Crystal	System	Method	Remark	Result
an O vacancy with added S near the interface of amorphous HfO2 on amorphous InGaZnO4	0.0 Å into the amorphous HfO2 from interface 1	TASK	one site in one model; a metastable level in HSE06; the glass itself may hold the carrier; the passivant doesn't stay bonded at the defect; the defect moves or rebonds away from this site; includes a wider rearrangement of the stack; the same calculation in HSE06 missed its lab check	(+6/+5) charge transition level above the VBM of amorphous InGaZnO₄ 2.45 eV
N_O + H near the interface of amorphous Al₂O₃ on amorphous InGaZnO₄	depth in a-InGaZnO₄ = 0.6 Å, relative to interface 2	HISS	one site in one model; a metastable level in HSE06; the glass itself may hold the carrier; the passivant doesn't stay bonded at the defect; includes a wider rearrangement of the stack; an unsure charge correction; the same calculation in HSE06 missed its lab check	(+4/+3) charge transition level above the VBM of amorphous InGaZnO₄ 2.83 eV
substitutional N on an O site near the amorphous SiO₂/amorphous InGaZnO₄ interface	depth in a-InGaZnO₄ = 1.3 Å, relative to interface 1	HSE06	one site in one model; the glass itself may hold the carrier; this method missed its lab check	(0/-1) charge transition level above the VBM of amorphous InGaZnO₄ 2.16 eV